Computed values

1. a-SiO2 (4.1 OH/nm²), reaction O-H* + O-Nb(NtBu)(NEt2)2* → (O)2Nb(NtBu)(NEt2)* + HNEt2 (later ligand exchange; following O-H* + Nb(NtBu)(NEt2)3 → O-Nb(NtBu)(NEt2)2* + HNEt2; the grafted Nb is bonded to one O of the surface), 1.45 nm² cell: r2SCAN+rVV10 (remark: one patch of a glass that a learned potential made) zero-point correction to the activation barrier (from the start of the path) -0.04 eV